Calculated properties

Ba3GaAlSn2 [Imm2, No. 44] by GGA-PBEsol => Debye temperature Θ_D from the average sound velocity 204.1 K
LaCsSeTe [R3m, No. 160] by AM05 => Debye temperature Θ_D from the average sound velocity 178.2 K
KScTe2 [R-3m, No. 166] by LDA => Debye temperature Θ_D from the average sound velocity 234.5 K
MgCd2ZnTe4 [P-42m, No. 111] by r²SCAN => Debye temperature Θ_D from the average sound velocity 184.3 K
Ti5Ir [C2/m, No. 12] by r²SCAN => Debye temperature Θ_D from the average sound velocity 392.4 K
Ga4BAs3Sb2 [Cm, No. 8] by MACE-MPA-0 (machine-learned potential) => Debye temperature Θ_D from the average sound velocity 274.4 K
Ta2Nb2Ir5 [Immm, No. 71] by r²SCAN => Debye temperature Θ_D from the average sound velocity 362.1 K
9R-ZnS [R3m] by WC => Debye temperature Θ_D from the average sound velocity 328.2 K [experiment: ZnS (zincblende, F-43m): Debye temperature = 315 K]
LiCdBN2 [I-4m2, No. 119] by HSE => Debye temperature Θ_D from the average sound velocity 337.3 K
TiRh [Pmma] by r²SCAN => Debye temperature Θ_D from the average sound velocity 362.7 K [experiment: TiRh (phase not stated): Debye temperature = 383 K (calorimetric)]
NiAs-type IrSn [P63/mmc] by optB88-vdW => Debye temperature Θ_D from the average sound velocity 239.6 K
ZnInPSe [R3m] by BLYP => Debye temperature Θ_D from the average sound velocity 264.4 K